DFT results

F-terminated Si(100)-(2×1) (one F per dimer atom), surface Si atom (bonded to 3 Si, and to C of the adsorbate; 1.4 Å below the adsorbate-free surface's top heavy atom) beside reacted AlEt3 (split into C4H10AlF (with F from the slab, on F) and C2H5 (on Si)), adsorbed at a surface density of 0.85 × 10¹⁴ per cm²; r2SCAN on r2SCAN+rVV10 geometries (remark: other products may be lower); ground-state QTAIM charge of Si: 0.86 e; Bader charge on Si in the core-hole state, including the charge of the hole: -0.72 e
bare β-Si3N4 (0001) surface, surface Si atom (bonded to 3 N, and to O of the adsorbate; 0.3 Å below the adsorbate-free surface's top heavy atom) beside intact adsorbed AlMe2(OiPr), adsorbed at a surface density of 0.67 × 10¹⁴ per cm²; r2SCAN on r2SCAN+rVV10 geometries (remark: the surface is metastable, as it has a lower form; at best metastable, as a reacted form is lower); ground-state QTAIM charge of Si: 3.08 e; Bader charge on Si in the core-hole state, including the charge of the hole: 3.05 e